First-principles data

1. MgGa2HfO6 (space group R3): GLLB-SC calculated smallest valence-to-conduction band gap at the same k-point 6.274 eV
2. Pt3Se4Te2 (space group Cm), pressure: 6 GPa: r2SCAN+D3(BJ) near-Fermi-level density of states (DOS, window half-width ≈ 0.2 eV) 0.296 states/eV per atom
3. PtAuO2 (space group P2/m), -2% uniaxial strain along [001]: DFT-PBEsol V/N 13.9 Å³ per atom
4. Sc2Ni2Zn (space group Immm), pressure: 2 GPa: SOGGA calculated bandgap 0.00 eV